Computed values

PBEsol predicts that Zr$_{5}$Sn$_{3}$Si (P6$_{3}$/mcm) (r2SCAN-optimized geometry) has a ballistic-limit conductance per cross-sectional area, current crossing the (0001) plane of 0.437 ×10¹⁵ S/m², a ballistic-limit conductance per cross-sectional area, current crossing the (10$\bar{1}$0) plane of 0.229 ×10¹⁵ S/m², a ballistic-limit conductance per cross-sectional area, current crossing the (11$\bar{2}$0) plane of 0.235 ×10¹⁵ S/m² and a ballistic-limit conductance per cross-sectional area, current crossing the (10$\bar{1}$1) plane of 0.387 ×10¹⁵ S/m².